First-principles data

formula, space group, case, functional, remark, ΔE relative to the C2 ordered structure (67% unlike pairs) [meV atom⁻¹]
RbLiH2Br2Cl2, C2, C2 order with 44% unlike pairs, PET-MAD-S 1.6 (machine-learned potential), doubtful: it relaxed to a cell whose proportions differ from the given one's by over 8%, 3.092